r2SCAN on r2SCAN+rVV10 geometries run on α-cristobalite SiO2(101) slab with single (Q3) silanols at a coverage of 4.9 nm⁻², adsorbed product of the step O-HfCl3* + HCOOH → O-HfCl2(O2CH)* + HCl (earlier: HfCl4 binds at O-H and loses Cl as HCl), surface concentration Γ = 0.61 nm⁻² (remark: the product may have lower forms) finished: ΔVL on adsorption with respect to the adsorbate-free substrate = 0.22 eV